DFT results

The (100) surface of Ag2GeO3 (Cmc21) (4.8 Å film) was studied in MS-PBEl, where its electron affinity χ equals 4.1 eV.
A 2D sheet of Mo₂TiS₅Se was studied in rMS-RPBEl (remark: doubtful), where its electron affinity χ equals 5.7 eV.
Ag₂RbCl₃(010) (Immm) (thickness t = 8.2 Å) was studied in r²SCAN+D3(BJ), where its electron affinity χ equals 3.1 eV.
A (001)-oriented surface of foordite (tin niobate) (thickness t = 5.6 Å) was studied in r²SCAN+D3(BJ) (remark: doubtful: the cells may differ in a second way, such as a distortion that only some of them made, so their differences needn't come from the stated change), where its electron affinity χ equals 3.9 eV.
A 2D sheet of cadmium bromide (R-3m) (3L) was studied in MVS, where its electron affinity χ equals 3.6 eV.
A sheet of Si2Te (Cmcm) (2 layers) was studied in HLE17, where its electron affinity χ equals 4.8 eV.
BeNaP(11-20) (P-6m2) (thickness t = 9.1 Å) was studied in DFT (r2SCAN), where its electron affinity χ equals 3.2 eV.
Within DFT (r2SCAN), the (110) surface of VAlO3 (P21/m) (10.4 Å film) (remark: not the ground state) is found to have an electron affinity χ of 4.1 eV.
LuKO₂(11-20) (P6₃/mmc) (thickness t = 5.0 Å) was studied in optPBE-vdW, where its electron affinity χ equals 2.0 eV.
Within DFT (r2SCAN), GaCuSr₂O₃S(100) (P4/nmm) (thickness t = 9.6 Å) is found to have an electron affinity χ of 2.7 eV.
A 2D sheet of TeSe₂ (R-3m) (3L) was studied in DFT (LDA), where its electron affinity χ equals 5.4 eV.
SnAg₂BeTe₄(100) (I-42m) (thickness t = 15.1 Å) was studied in hybrid DFT (HSE06), where its electron affinity χ equals 4.4 eV.